Computed values

4H-SiC(0001):H (one H on every first-layer Si), O atom (bonded to C and Si of the surface) of adsorbed atomic O, surface coverage 1.02 nm⁻² | PBEsol ΔSCF on r2SCAN+rVV10 geometries (remark: at best metastable, as a reacted form is lower; a bond of the surface opens) | core-level O 1s binding energy (from the vacuum level of the adsorbate-free surface, calibrated to one measured line) 536.88 eV
amorphous In-Ga-Zn oxide (In:Ga:Zn = 2:1:2), O atom (bonded to 2 In and 2 Zn; to 1 In and 2 Zn without the defect; 3.60 Å from the defect) at interstitial H (charge -1; as H on metal; nearest metals Zn at 1.6 Å, Zn at 1.7 Å, Ga at 2.8 Å, Zn at 3.3 Å and Ga at 3.3 Å) | LAK on r2SCAN geometries (remark: such values missed their lab check; a learned potential made the glass; usually not the lowest form at this charge; the sign means little, as η is near 1) | quadrupole coupling C_Q of ¹⁷O 3.03 MHz
a-InGaZnO4 obtained at a quenching rate of 3 K ps⁻¹, Ga atom (bonded to 4 O; 3.54 Å from the defect) at an O vacancy (charge 0; the missing O was bonded to 3 In; nearest metals In at 1.7 Å, In at 2.1 Å, In at 2.4 Å, Ga at 2.9 Å and Ga at 3.5 Å) | HSE06 on r2SCAN geometries (remark: such values missed their lab check; a learned potential made the glass; the sign means little, as η is near 1) | quadrupole coupling C_Q of ⁷¹Ga 23.1 MHz
non-crystalline In-Zn oxide of metal composition In:Zn = 1:5, O atom (bonded to 2 In and 2 Zn; 2.72 Å from the defect) at an O vacancy holding one H (charge +1; as H on metal; the missing O was bonded to 3 In; nearest metals In at 2.1 Å, In at 2.2 Å, In at 2.9 Å, In at 3.5 Å and Zn at 3.6 Å) | HSE06 on r2SCAN geometries (remark: such values missed their lab check; a learned potential made the glass) | quadrupole coupling C_Q of ¹⁷O -3.89 MHz